DFT results

Formula & Space group & System & Functional & Remark & Result \\
\hline
Mo$_4$Te$_5$Se$_2$S & - & 2D sheet & sX-LDA & doubtful & conduction band minimum below the vacuum level 3.96 eV \\
BaY3Ru & Pmma & (001) surface, 19.9 Å film & r2SCAN+SOC & - & WF 2.76 eV \\
tetragonal Mg$_4$Co intermetallic & I4/m & Cd on the Mg site (Cd$_\text{Mg}$), 1-in-20 replacement & r2SCAN & - & substitutional energy -0.11 eV \\
triclinic Al$_8$C$_2$S$_5$O$_3$ & P1 & - & MACE-MPA-0 (machine-learned potential) & - & G$_{Hill}$ 39.78 GPa; VRH Young's modulus 102.7 GPa; frequency of the highest optical mode at Γ in the computed cell 737.9 1/cm; Poisson's ratio (Hill) 0.290; isotropic aggregate V$_P$ 7.299 km s⁻¹; transverse wave speed c$_T$ in a polycrystalline solid 3.969 km s⁻¹ \\
(001) monoclinic germanium ditelluride surface & C2/c & 17.2-Å-thick slab & HSE06 & - & computed E$_g$^dir 1.122 eV \\
Pd5HgAs & P4/mmm & Cu substituting for Pd (12-fold site), 1 in 20 & HSE06 & - & DOS within ~0.4 eV of E$_F$ 0.242 states/eV per atom \\
orthorhombic hafnium vanadium phosphide (HfV$_2$P) & Cmcm & neutral P vacancy (Vac$_\text{P}$), 24-atom host supercell, chemical potentials taken from the elemental phases & MS-B86bl & doubtful: it includes the strain energy of another functional's geometry & formation energy 5.36 eV \\
(0001) hexagonal potassium bismuthide surface & P6$_3$/mmc & 21.7-Å-thick slab & r2SCAN & - & valence band maximum below the vacuum level 2.39 eV \\
hexagonal TiPo & P6$_3$/mmc & - & LDA & - & E$_f$ -0.25 eV atom⁻¹ \\
tetragonal YGa$_6$ intermetallic & P4/nbm & neutral Y-on-Ga antisite (Y$_\text{Ga}$) (5-fold site), gallium-rich, 28 atoms/cell & SevenNet-l3i5 (machine-learned potential) & - & formation energy 1.99 eV \\
orthorhombic ZrCoZn$_4$ intermetallic & Pmma & Cu on the Co site (Cu$_\text{Co}$), 12.5% Cu substitution & HSE06 & - & DOS within ~0.4 eV of E$_F$ 0.349 states/eV per atom \\
tetragonal lanthanum tin oxide (LaSnO) & P4/nmm & - & MS-PBEl & - & DOS within ~0.2 eV of E$_F$ 0.243 states/eV per atom \\